DFT results

InGaSeTe (R3m, no. 160), 2D sheet, 1-layer slab by PET-OMAD-S+D3(BJ) (machine-learned potential) → cleavage energy E_cl 0.52 J/m^2
orthorhombic SiP2 (Pbam), sheet, 1 layer by PET-MAD-S 1.6+D3(BJ) (machine-learned potential) → cleavage energy E_cl 0.33 J/m^2
ordered Hf₀.₇₅Zr₀.₂₅Se₂ (C2/m, no. 12), 2D sheet, number of layers: 2 by PBE+D3(BJ) → cleavage energy E_cl 0.46 J/m^2
Hg2GeO4 (Fddd), sheet, 2 layers by PBE+D3(BJ) (remark: doubtful) → cleavage energy E_cl 0.62 J/m^2
In2SeS (P3m1), sheet, 1 layer by MACE-MPA-0+D3(BJ) (machine-learned potential) → cleavage energy E_cl 0.29 J/m^2
ordered GaSe₀.₅S₀.₅ (P3̄m1, no. 164), 2D sheet, number of layers: 4 by PBE+D3(BJ) → cleavage energy E_cl 0.29 J/m^2
MoSe₂ (molybdenum(IV) selenide) (P2₁/m, no. 11), 2D sheet, number of layers: 3 by MACE-MPA-0+D3(BJ) (machine-learned potential) → cleavage energy E_cl 0.51 J/m^2
InGaS2 (P63mc), sheet, 2 layers by PBE+D3(BJ) → cleavage energy E_cl 0.30 J/m^2
InBr₃ (indium tribromide) (C2/m, no. 12), 2D sheet, number of layers: 2 by PET-OMat-S+D3(BJ) (machine-learned potential) → cleavage energy E_cl 0.19 J/m^2
pyrochroite H2MnO2 (P-3m1), sheet, 1 layer by LDA+U (remark: not the ground state) → cleavage energy E_cl 0.93 J/m^2
TaSnS₃Se (Pm, no. 6), 2D sheet, 1-layer slab by PBE+D3(BJ) → cleavage energy E_cl 0.39 J/m^2
InGaSSe (R3m, no. 160), 2D sheet, 1-layer slab by PBE+D3(BJ) → cleavage energy E_cl 0.30 J/m^2